Relaxed structures from a DFT study of the reaction C8H17S* + H2O → OctSH + OH* at a full inhibitor layer of 1-octanethiol (bound by OctSH → C8H17S* + ½ H2; 6.1 per nm²) on bare W(110)

They can include metastable forms and reference structures, such as a clean host or a free molecule. Learned potentials proposed many of the starting structures, and made any amorphous part.

A slab (C72H153S9W84), relaxed in r2SCAN+rVV10 with the first 42 atoms held:
318
Lattice="12.9382 0 0 -5.9863 11.47 0 0 0 35" pbc="T T F"
W 3.862 0.273 6
W 11.586 0.819 6
W 6.373 1.365 6
W 1.159 1.912 6
W 8.883 2.458 6
W 3.669 3.004 6
W -1.545 3.55 6
W 6.179 4.096 6
W 0.965 4.643 6
W 8.69 5.189 6
W 3.476 5.735 6
W -1.738 6.281 6
W 5.986 6.827 6
W 0.772 7.374 6
W 8.497 7.92 6
W 3.283 8.466 6
W -1.931 9.012 6
W 5.793 9.558 6
W 0.579 10.104 6
W -4.635 10.651 6
W 3.09 11.197 6
W 0 0 8.235
W 7.724 0.546 8.235
W 2.51 1.092 8.235
W 10.235 1.639 8.235
W 5.021 2.185 8.235
W -0.193 2.731 8.235
W 7.531 3.277 8.235
W 2.317 3.823 8.235
W 10.042 4.37 8.235
W 4.828 4.916 8.235
W -0.386 5.462 8.235
W 7.338 6.008 8.235
W 2.124 6.554 8.235
W -3.09 7.101 8.235
W 4.635 7.647 8.235
W -0.579 8.193 8.235
W 7.145 8.739 8.235
W 1.931 9.285 8.235
W -3.283 9.832 8.235
W 4.441 10.378 8.235
W -0.772 10.924 8.235
W 3.858 0.271 10.477
W 11.589 0.823 10.472
W 6.373 1.361 10.477
W 1.158 1.918 10.464
W 8.877 2.467 10.465
W 3.679 3.003 10.465
W -1.538 3.553 10.464
W 6.175 4.095 10.477
W 0.968 4.646 10.472
W 8.691 5.184 10.477
W 3.476 5.742 10.463
W -1.743 6.29 10.465
W 5.997 6.826 10.465
W 0.779 7.376 10.464
W 8.492 7.918 10.477
W 3.285 8.47 10.472
W -1.931 9.007 10.477
W 5.793 9.565 10.463
W 0.574 10.114 10.466
W -4.624 10.65 10.465
W 3.096 11.2 10.464
W -0.007 0.011 12.642
W 10.248 1.638 12.642
W -0.189 2.737 12.644
W 2.311 3.834 12.641
W -0.374 5.462 12.642
W 2.127 6.559 12.641
W 4.628 7.658 12.642
W 1.944 9.285 12.642
W 4.445 10.383 12.641
W 7.735 0.551 12.67
W 2.509 1.103 12.669
W 5.02 2.197 12.672
W 7.542 3.282 12.669
W 10.053 4.374 12.669
W 4.826 4.927 12.67
W 7.337 6.02 12.67
W -3.079 7.105 12.67
W -0.569 8.198 12.67
W 7.143 8.75 12.669
W -3.284 9.844 12.671
W -0.761 10.928 12.668
S 11.319 0.38 14.477
S 0.702 4.209 14.477
S 3.014 8.025 14.478
S 6.347 0.394 14.663
S 5.326 3.627 14.666
S 8.666 4.217 14.663
S 7.642 7.45 14.665
S -1.956 8.042 14.663
S -2.981 11.273 14.666
H 9.359 2.129 15.721
H 3.15 3.283 15.72
H -1.259 5.955 15.724
H 5.468 7.101 15.72
H 1.054 9.777 15.723
H -5.157 10.931 15.721
H -0.937 3.223 15.95
H 4.287 1.953 16.01
H 0.589 2.302 15.951
H 7.657 2.532 16.014
C 8.674 2.932 16.004
C 4.176 3.041 16.003
C 0.152 3.302 16.026
H 6.608 5.774 16.009
H 2.902 6.12 15.955
H -2.963 6.354 16.015
C -1.946 6.756 16.005
C 6.495 6.861 16.002
H 1.377 7.043 15.953
C 2.466 7.122 16.028
H -4.021 9.6 16.01
H 5.221 9.945 15.954
H -0.649 10.18 16.015
C 0.368 10.58 16.005
C -4.13 10.688 16.004
H 3.695 10.867 15.952
C 4.784 10.946 16.028
C 11.218 0.219 17.273
H 12.308 0.332 17.262
H 10.809 1.236 17.261
C 9.02 3.605 17.321
C 4.614 3.651 17.324
C 0.599 4.044 17.272
H 1.69 4.156 17.262
H 0.192 5.061 17.26
C -1.603 7.43 17.323
C 6.933 7.472 17.322
C 2.914 7.865 17.273
H 4.004 7.977 17.261
H 2.507 8.882 17.261
C -3.691 11.297 17.324
C 0.712 11.254 17.322
H 6.207 0.765 17.355
H 1.986 0.879 17.372
H 5.712 3.667 17.359
H 10.097 3.811 17.365
H 8.532 4.588 17.354
H 4.304 4.702 17.372
H 8.031 7.489 17.357
H -0.527 7.64 17.367
H -2.095 8.411 17.356
H 6.623 8.524 17.369
H -2.593 11.313 17.358
H 1.789 11.463 17.365
H 9.022 1.806 18.53
H 4.471 1.861 18.508
H 7.498 2.662 18.512
H 3.013 2.824 18.528
C 8.585 2.811 18.549
C 4.107 2.896 18.548
H -1.596 5.631 18.531
H 6.789 5.684 18.507
H -3.122 6.482 18.513
C -2.036 6.635 18.55
H 5.332 6.648 18.528
C 6.426 6.719 18.547
H -3.834 9.508 18.508
H 0.721 9.454 18.53
H -0.806 10.305 18.513
H -5.292 10.472 18.529
C -4.198 10.543 18.548
C 0.281 10.458 18.549
H 0.574 2.315 18.56
H -0.922 3.22 18.559
C 0.17 3.335 18.554
H 2.89 6.136 18.561
H 1.394 7.041 18.561
C 2.486 7.157 18.555
H 5.209 9.959 18.56
H 3.712 10.863 18.56
C 4.804 10.98 18.555
C 11.229 0.236 19.821
H 12.32 0.352 19.818
H 6.228 0.707 19.84
H 10.823 1.255 19.819
C 4.555 3.547 19.849
C 8.961 3.512 19.847
H 5.649 3.65 19.842
C 0.609 4.061 19.82
H 1.7 4.177 19.818
H 8.552 4.531 19.839
H 0.204 5.081 19.818
C -1.661 7.336 19.849
C 6.875 7.369 19.848
H 7.969 7.47 19.841
C 2.925 7.883 19.821
H 4.017 7.999 19.818
H -2.074 8.354 19.841
H 2.521 8.903 19.819
C -3.748 11.193 19.849
C 0.655 11.159 19.848
H -2.654 11.295 19.842
H 1.851 0.75 19.894
H 10.052 3.637 19.888
H 4.167 4.574 19.893
H -0.571 7.463 19.89
H 6.489 8.397 19.892
H 1.745 11.288 19.889
H 4.54 1.775 21.073
H 8.876 1.76 21.097
H 0.58 2.324 21.09
H 3.036 2.666 21.096
H 7.396 2.688 21.075
C 4.126 2.792 21.099
C 8.489 2.787 21.099
H -0.915 3.227 21.09
C 0.177 3.345 21.093
H -1.744 5.583 21.098
H 6.857 5.598 21.072
H 2.895 6.146 21.091
H -3.226 6.51 21.077
H 5.354 6.491 21.094
C -2.132 6.609 21.1
C 6.445 6.615 21.098
H 1.401 7.05 21.091
C 2.493 7.167 21.093
H -3.765 9.421 21.072
H 0.576 9.407 21.098
H 5.214 9.968 21.09
H -5.268 10.313 21.097
H -0.907 10.331 21.077
C -4.177 10.438 21.099
C 0.186 10.433 21.1
H 3.719 10.871 21.091
C 4.81 10.989 21.093
C 11.224 0.225 22.373
H 12.315 0.342 22.381
H 1.827 0.675 22.409
H 6.203 0.687 22.389
H 10.818 1.245 22.382
C 4.554 3.481 22.387
C 8.908 3.483 22.387
H 5.644 3.607 22.39
H 10.002 3.584 22.406
C 0.603 4.051 22.372
H 1.695 4.167 22.381
H 4.142 4.5 22.408
H 8.521 4.511 22.389
H 0.198 5.071 22.382
C -1.713 7.306 22.387
C 6.872 7.304 22.387
H -0.619 7.407 22.406
H 7.962 7.43 22.39
C 2.92 7.873 22.373
H 4.012 7.988 22.382
H -2.1 8.334 22.389
H 6.461 8.323 22.407
H 2.516 8.893 22.383
C -3.749 11.126 22.388
C 0.605 11.13 22.387
H 1.698 11.232 22.406
H -2.658 11.252 22.39
H 4.526 1.719 23.617
H 8.841 1.739 23.638
H 0.565 2.296 23.611
H 3.033 2.623 23.638
C 4.123 2.739 23.645
H 7.355 2.654 23.618
C 8.446 2.762 23.645
H -0.929 3.197 23.612
C 0.161 3.315 23.631
H 6.845 5.543 23.617
H -1.781 5.563 23.64
H 2.88 6.118 23.611
H 5.351 6.445 23.636
H -3.266 6.479 23.621
C -2.175 6.586 23.646
C 6.441 6.562 23.644
H 1.386 7.021 23.613
C 2.477 7.138 23.631
H -3.777 9.364 23.617
H 0.539 9.386 23.639
H 5.199 9.941 23.612
H -5.27 10.267 23.638
H -0.947 10.3 23.62
C -4.18 10.383 23.645
C 0.144 10.409 23.646
H 3.705 10.842 23.613
C 4.795 10.96 23.631
C 11.202 0.186 24.917
C 4.561 3.431 24.928
C 8.862 3.468 24.928
C 0.582 4.011 24.917
C -1.756 7.292 24.929
C 6.877 7.255 24.928
C 2.898 7.832 24.918
C -3.742 11.075 24.929
C 0.561 11.115 24.929
H 12.29 0.285 24.972
H 1.84 0.62 24.986
H 6.126 0.653 24.979
H 10.779 1.192 24.977
H 5.65 3.514 24.981
H 9.95 3.57 24.986
H 1.669 4.11 24.973
H 4.157 4.446 24.985
H 8.44 4.475 24.98
H 0.158 5.017 24.977
H 7.966 7.339 24.982
H -0.668 7.393 24.985
H 3.986 7.93 24.974
H -2.177 8.3 24.98
H 6.471 8.27 24.984
H 2.477 8.839 24.978
H -2.653 11.159 24.981
H 1.649 11.217 24.986
H 4.224 2.888 25.814
H 8.532 2.921 25.814
H 0.252 3.457 25.799
H -2.087 6.746 25.815
H 6.539 6.712 25.813
H 2.567 7.279 25.8
H -4.079 10.532 25.814
H 0.231 10.57 25.815
H 4.886 11.103 25.8

A slab (C72H155OS9W84), relaxed in r2SCAN+rVV10 with the first 42 atoms held:
321
Lattice="12.9382 0 0 -5.9863 11.47 0 0 0 35" pbc="T T F"
W 3.862 0.273 6
W 11.586 0.819 6
W 6.373 1.365 6
W 1.159 1.912 6
W 8.883 2.458 6
W 3.669 3.004 6
W -1.545 3.55 6
W 6.179 4.096 6
W 0.965 4.643 6
W 8.69 5.189 6
W 3.476 5.735 6
W -1.738 6.281 6
W 5.986 6.827 6
W 0.772 7.374 6
W 8.497 7.92 6
W 3.283 8.466 6
W -1.931 9.012 6
W 5.793 9.558 6
W 0.579 10.104 6
W -4.635 10.651 6
W 3.09 11.197 6
W 0 0 8.235
W 7.724 0.546 8.235
W 2.51 1.092 8.235
W 10.235 1.639 8.235
W 5.021 2.185 8.235
W -0.193 2.731 8.235
W 7.531 3.277 8.235
W 2.317 3.823 8.235
W 10.042 4.37 8.235
W 4.828 4.916 8.235
W -0.386 5.462 8.235
W 7.338 6.008 8.235
W 2.124 6.554 8.235
W -3.09 7.101 8.235
W 4.635 7.647 8.235
W -0.579 8.193 8.235
W 7.145 8.739 8.235
W 1.931 9.285 8.235
W -3.283 9.832 8.235
W 4.441 10.378 8.235
W -0.772 10.924 8.235
W 6.163 4.099 10.44
W 3.856 0.274 10.468
W 11.595 0.813 10.459
W 6.375 1.362 10.486
W 1.154 1.923 10.457
W 8.872 2.46 10.484
W 3.677 2.999 10.456
W -1.558 3.541 10.491
W 0.967 4.648 10.469
W 8.699 5.195 10.491
W 3.468 5.742 10.456
W -1.728 6.295 10.462
W 5.989 6.829 10.456
W 0.781 7.379 10.462
W 8.496 7.916 10.487
W 3.288 8.471 10.468
W -1.93 8.996 10.489
W 5.795 9.558 10.472
W 0.574 10.121 10.46
W -4.625 10.647 10.461
W 3.111 11.207 10.481
W 0.007 0.016 12.624
W 5.009 2.192 12.642
W -0.182 2.741 12.632
W 2.326 3.833 12.637
W 10.093 4.448 12.645
W 4.833 4.916 12.648
W 7.306 5.972 12.616
W 2.136 6.553 12.643
W 4.63 7.652 12.637
W 1.95 9.287 12.633
W -3.293 9.864 12.626
W 7.718 0.498 12.679
W 2.514 1.109 12.667
W 7.524 3.297 12.675
W -0.356 5.467 12.655
W -0.556 8.2 12.66
W 7.144 8.742 12.673
W 4.45 10.384 12.66
W -0.768 10.941 12.708
W 10.248 1.633 12.769
W -3.093 7.128 12.817
S 9.15 3.036 14.437
S 11.418 0.286 14.507
S 0.747 4.16 14.476
S 8.031 7.275 14.485
S 2.964 8.063 14.468
S 5.512 3.599 14.618
S -2.872 11.247 14.614
S 6.395 0.344 14.706
S -1.739 7.986 14.745
H 5.087 5.731 15.429
H 5.133 7.226 15.483
H 3.414 3.115 15.743
H 1.087 9.701 15.713
H -0.476 6.173 15.762
H -4.955 10.758 15.774
H 0.632 2.194 15.876
H -2.2 5.89 15.877
H 1.21 7.373 15.943
H 5.379 9.827 15.933
C 4.457 2.96 16.031
H -0.829 3.201 16.022
C 0.264 3.214 16.026
H 2.579 6.223 15.984
C -1.426 6.649 16.001
C 2.293 7.274 16.04
C 0.435 10.516 16.029
C -3.901 10.634 16.036
H 3.838 10.71 16.003
C 4.926 10.817 16.046
H 9.055 1.394 16.142
H 4.657 1.885 16.052
H 7.61 2.413 16.113
C 8.701 2.425 16.137
H 7.199 5.671 16.07
O 5.088 6.459 16.075
H -3.676 9.567 16.092
H -0.591 10.139 16.059
H 8.937 6 16.249
C 7.951 6.452 16.156
H 6.894 8.126 17.007
H 1.927 3.862 17.227
H 3.92 8.031 17.218
H 3.593 0.019 17.298
C 11.39 0.066 17.293
H 12.481 0.172 17.258
H 2.086 0.904 17.31
H 10.991 1.086 17.309
C 9.22 3.214 17.316
H 10.314 3.259 17.312
C 4.854 3.639 17.331
H 5.944 3.781 17.346
C 0.832 3.872 17.271
H 8.862 4.244 17.264
H 0.543 4.928 17.291
C 7.659 7.4 17.301
C 2.835 7.94 17.289
C -3.483 11.359 17.305
H 6.407 0.686 17.412
H 4.431 4.647 17.373
C -1.429 7.307 17.373
H -2.121 8.158 17.36
H 2.434 8.955 17.375
C 0.828 11.138 17.36
H 1.918 11.254 17.413
H 8.561 7.973 17.534
H -0.442 7.749 17.552
H 2.908 6.127 18.438
H 6.155 6.328 18.398
H -1.241 5.469 18.514
H -2.862 6.13 18.472
C -1.803 6.409 18.547
C 7.194 6.642 18.546
C 2.502 7.141 18.545
H -0.758 10.287 18.542
H 9.05 1.522 18.645
H 4.927 1.872 18.566
H 0.682 2.145 18.558
H 7.624 2.531 18.588
C 8.721 2.568 18.61
H 3.374 2.673 18.581
C 4.454 2.862 18.58
H -0.737 3.163 18.566
C 0.36 3.194 18.554
H 7.777 5.718 18.65
H 1.414 7.02 18.634
H 0.706 9.332 18.55
H -3.389 9.629 18.568
H 5.413 9.793 18.559
H -4.951 10.412 18.588
C 0.337 10.362 18.578
C -3.872 10.614 18.577
H 3.908 10.682 18.588
C 4.999 10.809 18.57
H 6.783 8.391 19.743
H 3.594 0.083 19.826
C 11.43 0.063 19.835
H 12.522 0.165 19.835
H 11.038 1.088 19.826
H 5.927 3.809 19.831
C 0.852 3.885 19.821
H 1.949 3.925 19.817
H 0.52 4.931 19.819
C 7.342 7.45 19.827
C 3.047 7.78 19.815
H 4.142 7.828 19.757
H -2.031 8.103 19.85
H 6.388 0.577 19.915
H 2.028 0.857 19.883
C 9.172 3.278 19.877
H 10.268 3.331 19.902
C 4.848 3.602 19.852
H 8.826 4.318 19.862
H 4.364 4.588 19.858
C -1.543 7.119 19.87
H -0.469 7.332 19.95
H 8.394 7.743 19.944
H 2.705 8.822 19.874
C 0.766 11.012 19.886
H 1.861 11.088 19.909
C -3.47 11.345 19.851
H 2.998 6.014 21.048
H 5.815 6.495 21.016
H 4.992 1.877 21.129
H 0.718 2.162 21.106
H 7.568 2.531 21.103
H 3.422 2.642 21.147
C 8.664 2.592 21.139
C 4.498 2.857 21.131
H -0.726 3.143 21.083
C 0.371 3.203 21.095
H -1.557 5.355 21.107
H 7.376 5.711 21.091
H -3.08 6.217 21.082
C -1.993 6.362 21.11
C 6.893 6.698 21.072
H 1.535 6.967 21.11
C 2.631 7.047 21.083
H 0.662 9.239 21.103
H -3.302 9.594 21.089
H 5.376 9.8 21.108
H -0.806 10.192 21.11
H -4.882 10.338 21.129
C 0.289 10.272 21.127
C -3.808 10.567 21.117
H 3.902 10.737 21.106
C 4.996 10.83 21.109
H 9.017 1.553 21.155
H 3.635 0.032 22.401
C 11.425 0.063 22.385
H 12.519 0.147 22.397
H 6.342 0.5 22.447
H 2.067 0.805 22.423
H 11.05 1.095 22.385
C 9.088 3.29 22.423
H 10.183 3.375 22.448
C 4.883 3.613 22.395
H 5.961 3.818 22.386
C 0.82 3.898 22.373
H 1.915 3.969 22.386
H 8.715 4.322 22.418
H 4.398 4.599 22.39
H 0.456 4.933 22.375
C -1.606 7.079 22.398
H -0.516 7.214 22.421
C 7.214 7.432 22.367
H 8.292 7.641 22.406
C 3.111 7.716 22.364
H 4.206 7.782 22.358
H -2.025 8.094 22.388
H 6.725 8.415 22.365
H 2.752 8.753 22.39
C 0.731 10.939 22.422
H 1.826 11.027 22.429
C -3.43 11.293 22.401
H 0.704 2.154 23.624
H 7.516 2.487 23.647
H -0.751 3.115 23.611
C 0.343 3.189 23.634
H 7.277 5.676 23.599
H 3.008 5.955 23.593
H -3.14 6.233 23.642
H 5.725 6.473 23.587
C 6.804 6.665 23.617
H 1.555 6.92 23.612
C 2.649 6.991 23.622
H -3.312 9.533 23.626
H 5.331 9.787 23.632
H 3.874 10.747 23.629
C 4.969 10.822 23.647
H 8.992 1.555 23.684
H 4.995 1.888 23.669
C 8.608 2.581 23.681
H 3.436 2.671 23.674
C 4.513 2.873 23.674
H -1.637 5.343 23.66
C -2.051 6.358 23.662
H 0.672 9.18 23.652
H -0.814 10.097 23.655
C 0.277 10.202 23.674
H -4.875 10.309 23.65
C -3.798 10.515 23.657
C 11.404 0.037 24.929
C 4.899 3.626 24.94
C 0.785 3.876 24.918
C -1.637 7.08 24.937
C 7.169 7.383 24.909
C 3.108 7.66 24.91
C -3.417 11.236 24.943
H 12.495 0.087 24.987
H 6.275 0.432 25.025
H 2.076 0.74 25.01
H 11.028 1.062 24.979
C 9.023 3.29 24.963
H 10.111 3.383 25.027
H 5.978 3.8 24.981
H 1.875 3.929 24.981
H 8.611 4.302 25.006
H 4.411 4.604 24.982
H 0.405 4.9 24.966
H -0.55 7.198 24.987
H 8.248 7.543 24.977
H 4.199 7.708 24.962
H -2.072 8.082 24.982
H 6.691 8.366 24.963
H 2.732 8.684 24.974
C 0.707 10.894 24.96
H 1.795 10.994 25.008
H -2.339 11.414 24.99
H 8.682 2.752 25.85
H 4.615 3.073 25.838
H 0.425 3.345 25.802
H -1.955 6.536 25.829
H 6.858 6.813 25.787
H 2.756 7.119 25.791
H 0.383 10.34 25.844
H -3.699 10.658 25.826
H 5.061 10.976 25.814

A slab (C72H155OS9W84), relaxed in r2SCAN+rVV10 with the first 42 atoms held:
321
Lattice="12.9382 0 0 -5.9863 11.47 0 0 0 35" pbc="T T F"
W 3.862 0.273 6
W 11.586 0.819 6
W 6.373 1.365 6
W 1.159 1.912 6
W 8.883 2.458 6
W 3.669 3.004 6
W -1.545 3.55 6
W 6.179 4.096 6
W 0.965 4.643 6
W 8.69 5.189 6
W 3.476 5.735 6
W -1.738 6.281 6
W 5.986 6.827 6
W 0.772 7.374 6
W 8.497 7.92 6
W 3.283 8.466 6
W -1.931 9.012 6
W 5.793 9.558 6
W 0.579 10.104 6
W -4.635 10.651 6
W 3.09 11.197 6
W 0 0 8.235
W 7.724 0.546 8.235
W 2.51 1.092 8.235
W 10.235 1.639 8.235
W 5.021 2.185 8.235
W -0.193 2.731 8.235
W 7.531 3.277 8.235
W 2.317 3.823 8.235
W 10.042 4.37 8.235
W 4.828 4.916 8.235
W -0.386 5.462 8.235
W 7.338 6.008 8.235
W 2.124 6.554 8.235
W -3.09 7.101 8.235
W 4.635 7.647 8.235
W -0.579 8.193 8.235
W 7.145 8.739 8.235
W 1.931 9.285 8.235
W -3.283 9.832 8.235
W 4.441 10.378 8.235
W -0.772 10.924 8.235
W 3.859 0.271 10.475
W 11.59 0.82 10.472
W 6.375 1.36 10.482
W 1.155 1.921 10.462
W 8.873 2.473 10.458
W 3.679 3.003 10.458
W -1.538 3.553 10.459
W 6.174 4.091 10.469
W 0.968 4.647 10.47
W 8.694 5.19 10.48
W 3.475 5.742 10.461
W -1.742 6.294 10.469
W 5.993 6.827 10.457
W 0.778 7.375 10.463
W 8.496 7.919 10.48
W 3.285 8.47 10.473
W -1.933 9.005 10.489
W 5.792 9.561 10.464
W 0.575 10.113 10.471
W -4.632 10.652 10.476
W 3.095 11.202 10.462
W 12.931 0.012 12.646
W 10.252 1.638 12.634
W 5.015 2.197 12.641
W -0.184 2.734 12.641
W 2.318 3.835 12.637
W -0.371 5.458 12.642
W 7.315 6.002 12.613
W 2.127 6.558 12.641
W 4.635 7.659 12.642
W 1.948 9.279 12.646
W 4.443 10.382 12.648
W 7.744 0.549 12.663
W 2.518 1.108 12.668
W 7.546 3.289 12.706
W 10.063 4.372 12.652
W 4.829 4.924 12.669
W -3.089 7.123 12.746
W -0.565 8.193 12.668
W 7.154 8.742 12.673
W -3.288 9.85 12.654
W -0.757 10.938 12.709
S 11.159 0.398 14.502
S 0.726 4.196 14.474
S 3.033 7.996 14.481
S 5.398 3.594 14.629
S 7.832 7.334 14.589
S -2.86 11.277 14.621
S 6.43 0.367 14.697
S 8.759 4.198 14.676
S -1.856 8.029 14.711
H 5.655 9.155 15.231
H 3.274 3.199 15.738
H -0.955 6.007 15.742
H 9.739 2.286 15.752
H 1.33 9.838 15.793
H -4.974 11.026 15.751
H 0.599 2.263 15.92
H 6.923 5.499 15.872
H 2.957 6.061 15.919
H 5.826 6.9 15.875
H 6.993 9.312 15.871
H 9.3 0.402 16.002
H 4.431 1.875 15.979
H 7.983 2.376 16.011
C 8.918 2.944 16.019
C 4.308 2.96 15.999
H -0.88 3.254 16.003
C 0.213 3.281 16.031
H -2.691 6.211 16.024
C 6.858 6.577 16.015
C -1.727 6.724 16.027
H 1.451 7.011 16.009
C 2.544 7.068 16.036
H -3.903 9.602 15.967
H -0.425 10.021 15.992
C 0.533 10.546 16.03
C -3.962 10.695 15.997
O 6.057 9.335 16.1
H 4.129 10.308 16.069
C 4.282 11.381 16.087
H 12.138 0.179 17.099
H 1.837 4.027 17.227
H 4.155 7.854 17.225
C 11.076 0.355 17.293
C 4.77 3.55 17.319
C 9.142 3.65 17.347
C 0.744 3.978 17.271
H 0.398 5.017 17.283
C 7.441 7.013 17.342
C 3.063 7.775 17.273
H 2.69 8.806 17.287
C -3.471 11.234 17.325
H 7.744 0.161 17.429
H 6.08 0.682 17.378
H 2.298 0.837 17.39
H 10.963 1.435 17.436
H 5.867 3.515 17.351
H 10.198 3.935 17.438
H 4.505 4.614 17.367
H 8.583 4.592 17.354
H 8.496 6.722 17.39
C -1.458 7.418 17.352
H -0.415 7.758 17.387
H 7.416 8.1 17.425
H -2.065 8.332 17.399
H -2.378 11.144 17.369
C 0.73 11.258 17.358
H 5.62 6.565 18.415
H 4.542 1.765 18.501
H 9.163 1.838 18.538
H 0.669 2.24 18.548
H 7.63 2.675 18.53
H 3.13 2.792 18.516
C 4.226 2.815 18.541
C 6.702 6.433 18.546
H -3.782 9.444 18.481
H 0.97 9.466 18.55
H 5.013 10.034 18.464
H -5.168 10.514 18.463
C -4.072 10.502 18.523
C 8.716 2.836 18.566
H -0.786 3.209 18.578
C 0.31 3.278 18.556
H 6.866 5.351 18.607
H -1.214 5.631 18.555
H 3.019 6.039 18.555
H -2.83 6.287 18.567
C -1.772 6.573 18.582
H 1.545 6.982 18.58
C 2.64 7.07 18.558
H -0.648 10.127 18.568
C 0.412 10.409 18.583
C 4.696 11.079 18.564
H 3.602 11.055 18.66
H 12.368 0.272 19.739
C 11.275 0.225 19.825
C 4.694 3.438 19.849
H 5.791 3.492 19.849
C 0.791 3.977 19.823
H 1.885 4.049 19.816
H 0.43 5.012 19.831
C 7.141 7.102 19.843
C 3.113 7.783 19.819
H 4.208 7.863 19.807
H 6.837 8.157 19.821
H 2.743 8.816 19.816
C -3.613 11.104 19.844
H 2.033 0.677 19.904
H 6.223 0.655 19.869
H 10.943 1.268 19.909
C 9.094 3.524 19.871
H 10.184 3.654 19.906
H 4.351 4.48 19.899
H 8.679 4.541 19.88
H 8.238 7.115 19.888
C -1.469 7.312 19.879
H -0.395 7.535 19.929
H -1.97 8.29 19.86
C 0.733 11.145 19.877
H -2.516 11.154 19.851
H 1.808 11.365 19.91
H -3.721 9.312 21.035
H 5.307 9.921 21.048
H 4.602 1.659 21.062
H 9.029 1.756 21.1
H 0.707 2.239 21.093
H 3.136 2.607 21.085
C 4.229 2.69 21.092
H 7.543 2.676 21.102
C 8.636 2.78 21.118
H -0.761 3.186 21.087
C 0.334 3.273 21.094
H 6.927 5.392 21.131
H -1.439 5.556 21.127
H 3.049 6.056 21.103
H -2.975 6.386 21.106
H 5.502 6.4 21.057
C 6.598 6.439 21.101
C -1.891 6.555 21.13
H 1.569 6.986 21.087
C 2.663 7.085 21.095
H 0.79 9.387 21.119
H -0.747 10.221 21.137
H -5.183 10.272 21.063
C -4.088 10.346 21.075
C 0.338 10.388 21.136
H 3.812 10.824 21.122
C 4.904 10.942 21.092
C 11.352 0.151 22.374
H 12.444 0.26 22.364
H 1.976 0.561 22.412
H 6.312 0.649 22.417
H 10.955 1.174 22.406
C 4.677 3.354 22.388
H 5.771 3.441 22.394
C 9.065 3.464 22.409
H 10.158 3.567 22.419
C 0.773 3.967 22.376
H 1.866 4.06 22.389
H 4.303 4.386 22.417
H 8.675 4.49 22.426
H 0.39 4.996 22.386
C 7.032 7.142 22.38
H 8.127 7.221 22.397
C -1.52 7.276 22.418
C 3.092 7.794 22.372
H 4.184 7.902 22.384
H 6.665 8.178 22.369
H -1.952 8.286 22.409
H 2.696 8.818 22.374
C -3.637 10.998 22.376
H -2.542 11.083 22.379
C 0.746 11.105 22.415
H 1.836 11.241 22.423
H -0.433 7.424 22.452
H 4.596 1.586 23.61
H 9.017 1.708 23.645
H 0.694 2.214 23.616
H 3.129 2.53 23.629
C 4.222 2.616 23.64
H 7.525 2.613 23.642
H -0.783 3.143 23.608
C 0.309 3.241 23.632
H 6.916 5.411 23.647
H 3.033 6.048 23.623
H -3.059 6.408 23.641
H 5.461 6.374 23.629
C 6.555 6.446 23.647
H 1.546 6.961 23.61
C 2.637 7.071 23.633
H -3.717 9.225 23.589
H 5.343 9.855 23.598
H -5.184 10.17 23.613
C -4.092 10.255 23.624
H 3.847 10.753 23.619
C 4.937 10.874 23.63
C 8.616 2.728 23.663
H -1.551 5.53 23.668
C -1.971 6.542 23.674
H 0.737 9.361 23.668
H -0.77 10.241 23.668
C 0.319 10.374 23.68
C 11.351 0.091 24.919
C 4.673 3.293 24.927
C 9.036 3.425 24.95
C 0.735 3.931 24.921
C 7.004 7.148 24.922
C 3.055 7.772 24.918
C -3.64 10.925 24.914
H 12.437 0.193 24.969
H 1.97 0.481 24.977
H 6.281 0.618 25.012
H 10.925 1.095 24.987
H 5.764 3.343 24.986
H 10.124 3.532 25.001
H 1.823 4.01 24.983
H 4.299 4.319 24.984
H 8.609 4.429 25.011
H 0.331 4.945 24.976
H 8.095 7.191 24.984
C -1.579 7.257 24.959
H -0.494 7.382 25.025
H 4.143 7.864 24.98
H 6.638 8.178 24.954
H -2.022 8.256 25.006
H 2.64 8.782 24.968
H -2.549 10.978 24.972
C 0.736 11.089 24.958
H 1.822 11.213 25.002
H 4.316 2.758 25.81
H 8.714 2.869 25.833
H 0.389 3.385 25.801
H 6.638 6.635 25.814
H -1.906 6.705 25.843
H 2.716 7.227 25.801
H -3.996 10.385 25.795
H 0.426 10.537 25.847
H 5.041 11.001 25.799
